DFT results

When the reaction OH* + MeSO3H → O3SMe* + H2O (surface group's replacement) on hydroxylated anatase TiO2(001), with 4.7 terminal OH per nm² (1.28 nm² cell) is calculated with r²SCAN+rVV10 (remark: the saddle covers only a later part of the step), the Bader charge of reacting Ti (TS) is 2.32 e and the Bader charge of reacting H (TS) is 0.65 e.